Compound, Symmetry, System, Method, Result
monoclinic BeS2Zn, Cm, -, HSE06, calculated band gap 3.83 eV
(101) tetragonal AgAu4Ni surface, P4/mmm, slab thickness = 11.1 Å, HSEsol, calculated band gap 0.00 eV
trigonal CrMo5N8W2, P3m1, "C dopant on a N site (C(N)) (site 5 of 8), x_C = 4.17%", HSE06, density of states within about 0.4 eV of the Fermi level 0.335 states/eV per atom
monoclinic GeKS4Y, P21, "Te dopant on a S site (Te(S)) (site 3 of 4), 1/16 substitution", HSE06, lattice constant a 6.564 Å; lattice constant b 6.777 Å; lattice constant c 8.807 Å; mean distance from the doped site to its nearest neighbour 2.532 Å; change in volume per atom 3.267 %
(11-20) hexagonal N2S2SiV2 surface, P-6m2, slab thickness = 6.0 Å, PBEsol, surface energy 1.82 J/m²
triclinic Cu5O13Sc5, P1, "Zn dopant on a Cu site (Zn(Cu)) (site 5 of 5), 1/10 substitution", r²SCAN, lattice constant a 5.747 Å; lattice constant b 5.970 Å; lattice constant c 8.714 Å; mean distance from the doped site to its 3 nearest neighbours 1.883 Å; change in volume per atom 0.470 %
Cs4K4TeSe3, I4mm, -, PBEsol, formation energy -1.07 eV per atom
monoclinic MoReS4, Cm, -, HSE06+D3(BJ), calculated smallest direct gap 1.150 eV